First-principles data

| Compound | Symmetry | System | Theory | Remark | Result |
|---|---|---|---|---|---|
| 4H-SiC | P63mc | Ga on C's site, 4H polytype, hexagonal (h) C site, charge +1, 2 unpaired electrons | PBEsol | its small supercell probably lowers the symmetry; from a small supercell, whose images affect the defect strongly | d_NN(Ga–Si) 2.17 Å; d(Ga–Si) for the 2nd–3rd nearest Si atoms 2.22 Å; 4th shortest Ga–Si interatomic distance 2.23 Å |
| diamond cubic silicon | - | substitutional gallium, q = -1 | HSE06 | - | distance between Ga and its 4 nearest Si neighbours 2.38 Å; radial force constant k_r between Ga and each of its 4 nearest Si neighbours 7.4 eV/Å² |